DFT results

C₆H₁₂Cl₂HgN₄Te₃ [#2] | DD-r2SCANH | calculated smallest direct gap: 3.677 eV